Calculated properties

We ran rev-vdW-DF2 on CH2C(O)CHC(CH)O adsorbed on Rh(111) precovered with 4.0 N per nm² (1.01 nm² cell) and found that its d(C_ads–Rh_surf), shortest is 2.02 angstrom, its d(O_ads–Rh_surf), shortest is 2.04 angstrom, its maximum C–C bond distance in the adsorbate is 1.51 angstrom and its largest C-O bond length inside the adsorbate is 1.31 angstrom.